Simulation summary

Formula  Symmetry  Theory  Result  observed
TiV2Mn3  P4/mmm, No. 123  DFT-r2SCAN  lightness (L*) 74; a* value 2; b* value -1; CIELAB chroma 2  -
Y2Pt2Sn  Cmmm  DFT-r2SCAN  unscreened free-carrier plasma energy ħω_p 4.73 eV; minimum principal-axis bare plasma energy ħω_p,min 3.69 eV; energy of the lowest plasmon mode 13.48 eV; solar-weighted absorptance of an optically thick sample 45 %; visible light transmittance of a 10 nm film 25 %; spectral width of the hyperbolic regime 0.00 eV  -
LiTlY2S4  Cmcm, No. 63  DFT-r2SCAN  average volume per atom 23.6 Å³/atom  -
CaCuO2  P4/mmm, No. 123  r2SCAN+U  nearest-neighbour Cu–O distance 1.92 Å; nearest-neighbour Ca–O distance 2.49 Å  -
NaPH  P1, No. 1  DFT-r2SCAN  electron mass 19° off the [01−1] direction 0.39 m₀; electron mass 19° off the [10−1] direction 0.52 m₀; electron mass 7° off the [111] direction 0.56 m₀  -
SmCd2  P6/mmm  DFT-r2SCAN  cadmium electric field gradient (Vzz) 13.5 ×10²¹ V/m²; asymmetry parameter η of the Cd EFG tensor 0.00  -
K2Bi8Se13  C2/m, No. 12  DFT-HSE06  computed E_gap 1.30 eV  K2Bi8Se13 (β, P21/m): band gap = 0.59 eV (298 K)
CoVS3  P2_1/m, No. 11  r2SCAN+rVV10  hole effective mass along the b axis 0.64 m₀; hole effective mass at 11° from the c axis 1.8 m₀; mh at 11° to the (100) plane normal 4.7 m₀  -